First-principles data

* Hf0.5Zr0.5O2 (polar orthorhombic, Pca2_1) co-doped with La on 6.25% and Y on 6.25% of cation sites, with charge-compensating vacancies on 3.12% of the O sublattice, 0 GPa, Hf14Zr14La2Y2O62 quasirandom supercell, single configuration: r2SCAN+rVV10 ⟨δ_polar⟩ of the anions from fluorite sites 0.234 Å
* polar Pca2₁ phase of HfO2 with 12.5 cat.% Gd and compensating vacancies on 3.12% of O sites, (111) film, in-plane biaxial strain +2%, a single quasi-random Hf28Gd4O62 configuration: r2SCAN+rVV10 ⟨δ_polar⟩ of the anions from fluorite sites 0.219 Å
* polar Pca2₁ phase of ZrO2 with 3.12 cat.% Be and compensating vacancies on 1.56% of O sites, (111) film, in-plane biaxial strain 0%, a single quasi-random Zr31BeO63 configuration: r2SCAN+rVV10 ⟨δ_polar⟩ of the anions from fluorite sites 0.265 Å
* o-HfO2 (Pca2_1) anion-doped with Se on 6.25% of the anion sublattice, σ = 0, Hf32O60Se4 supercell: r2SCAN+rVV10 ⟨δ_polar⟩ of the anions from fluorite sites 0.293 Å
* polar Pca2₁ ZrO2 with cation-site fractions of 6.25% La and 6.25% Ta, (001) film, in-plane biaxial strain -2%, a single quasi-random Zr28La2Ta2O64 configuration: r2SCAN+rVV10 ⟨δ_polar⟩ of the anions from fluorite sites 0.294 Å